Simulation summary

When a (10-10)-oriented surface of Sc<sub>3</sub>Pd<sub>2</sub>Zn<sub>3</sub> (P-62m, hexagonal) (d<sub>slab</sub> = 11.9 Å) is calculated with r²SCAN, the D(E) averaged from about 0.2 eV below to about 0.2 eV above E<sub>F</sub> is 0.783 states/eV per atom.
We ran optB88-vdW on a (100)-oriented surface of CaCoNiGe<sub>2</sub> (I-4m2, tetragonal) (d<sub>slab</sub> = 7.9 Å) and found that its D(E) averaged from about 0.2 eV below to about 0.2 eV above E<sub>F</sub> is 0.725 states/eV per atom, its spin polarization near the Fermi level is -13.19 % and its maximum site-projected spin moment is 0.624 Bohr magnetons.
When the (100) surface of NbCoAl (Pnma) (6.0 Å film) is calculated with r2SCAN+rVV10, the D(E) averaged from about 0.2 eV below to about 0.2 eV above E<sub>F</sub> is 0.996 states/eV per atom.
We ran MS-B86bl on ZrAuZn<sub>2</sub> (F-43m, cubic) and found that its D(E) averaged from about 0.2 eV below to about 0.2 eV above E<sub>F</sub> is 0.347 states/eV per atom and its average Fermi velocity is 6.558 10⁵ m/s.
When a (001)-oriented surface of MnSi<sub>2</sub> (I4/mmm, tetragonal) (d<sub>slab</sub> = 3.7 Å) is calculated with LDA (VWN), the D(E) averaged from about 0.2 eV below to about 0.2 eV above E<sub>F</sub> is 1.060 states/eV per atom, the spin polarization near the Fermi level is -5.54 % and the maximum site-projected spin moment is 2.145 Bohr magnetons.
When a (110)-oriented surface of CaLa<sub>2</sub>Cu<sub>3</sub> (P4/mmm, tetragonal) (d<sub>slab</sub> = 10.0 Å) is calculated with DFT-LDA, the D(E) averaged from about 0.2 eV below to about 0.2 eV above E<sub>F</sub> is 0.924 states/eV per atom.
We ran r²SCAN on a (100)-oriented surface of Zr<sub>2</sub>Ag<sub>3</sub> (P4/nmm, tetragonal) (d<sub>slab</sub> = 5.2 Å) and found that its D(E) averaged from about 0.2 eV below to about 0.2 eV above E<sub>F</sub> is 0.870 states/eV per atom.
We ran MS-PBEl on a two-dimensional (2D) nanosheet of TaWS<sub>4</sub> (Pmmn, orthorhombic) (number of layers: 1) and found that its D(E) averaged from about 0.2 eV below to about 0.2 eV above E<sub>F</sub> is 0.379 states/eV per atom.
We ran HSE on the (10-10) surface of Ag5Se (P-62m) (13.1 Å film) (remark: doubtful) and found that its D(E) averaged from about 0.2 eV below to about 0.2 eV above E<sub>F</sub> is 0.252 states/eV per atom.
We ran DFT-LDA on a (100)-oriented surface of Ag<sub>5</sub>Sn (Cmmm, orthorhombic) (d<sub>slab</sub> = 8.4 Å) and found that its D(E) averaged from about 0.2 eV below to about 0.2 eV above E<sub>F</sub> is 0.292 states/eV per atom.
When the (010) surface of YIrSi (Pnma) (8.4 Å film) is calculated with DFT-LDA, the D(E) averaged from about 0.2 eV below to about 0.2 eV above E<sub>F</sub> is 0.532 states/eV per atom.
When the (10-10) surface of Nb (P63/mmc) (4.7 Å film) is calculated with vdW-DF3-opt1, the D(E) averaged from about 0.2 eV below to about 0.2 eV above E<sub>F</sub> is 1.771 states/eV per atom.